Calculated properties

Formula & Symmetry & Functional & Remark & Alloy formation enthalpy from the I4mm parent compounds SrPd2SnP and SrPd2SnAs [meV/atom] \\
\hline
Sn3Pd6Sr3As2P & Fmm2 & optB88-vdW & doubtful: it includes the strain energy of another functional's geometry & -3.599 \\